DFT results

(110) elemental gallium surface (space group Cmcm, orthorhombic), thickness t = 7.9 Å | PBEsol (remark: doubtful) | work function: 3.91 eV [observed: Ga (Cmce): work function = 4.2 eV (metallic)]
PdNb2Te6, Sn substituting for Nb in a sheet, 1 in 6 | r2SCAN+SOC (remark: doubtful) | work function: 4.84 eV
V5Mo intermetallic (space group C2/m, monoclinic), (110)-oriented surface, thickness t = 11.0 Å | optB88-vdW | work function: 3.97 eV
samarium platinum germanide (SmPt2Ge2) (space group P4/nmm, tetragonal), (100)-oriented surface, thickness t = 4.3 Å | PBEsol+SOC | work function: 3.97 eV
barium molybdenum oxide (Ba2MoO4) (space group I4/mmm, tetragonal), (001)-oriented surface, thickness t = 20.2 Å | LDA | work function: 1.19 eV
ZrTa2N (space group P4/nmm), (100) surface, 4.9 Å film | BEEF-vdW | work function: 3.65 eV
Zr2Ti3Si4 (space group P21/c), (010) surface, 10.2 Å film | r2SCAN | work function: 3.21 eV
Cr2Fe intermetallic (space group Fmmm, orthorhombic), (010)-oriented surface, thickness t = 9.7 Å | r2SCAN (remark: doubtful: the cells may be in different spin or electronic states, so their differences needn't come from the stated change) | work function: 4.62 eV